Simulation summary

According to r²SCAN+rVV10, TaCu3Po4 [P-43m] has a n(Ta 5d) per atom summed over filled states of 4.1, a Ta 5d-band center vs. VBM (occupied states) of -2.40 eV, a n(Cu 3d) per atom summed over filled states of 9.7, a Cu 3d-band center vs. VBM (occupied states) of -2.62 eV, a n(Po 6p) per atom summed over filled states of 4.4 and a Po 6p-band center vs. VBM (occupied states) of -2.95 eV.